Calculated properties

r2SCAN with hybrid band edges predicts that a film of Ta0.7La0.3O1.89N0.21 on 4H-SiC (remark: a learned potential made the glass) has a valence band offset (VBO, hole barrier) of 1.75 eV.

r2SCAN with hybrid band edges gives a film of Sm0.7Zn0.3O1.35 on 4H-SiC (remark: a learned potential made the glass; 4f levels left out) a valence band offset (VBO, hole barrier) of 2.39 eV.

r2SCAN with hybrid band edges gives a film of Al0.9Ca0.1O1.45 on GaN (remark: a learned potential made the glass) a valence band offset (VBO, hole barrier) of 1.69 eV.

r2SCAN with hybrid band edges gives a film of Nb0.8Sc0.2O2.3 on GaN (remark: a learned potential made the glass) a valence band offset (VBO, hole barrier) of 1.24 eV.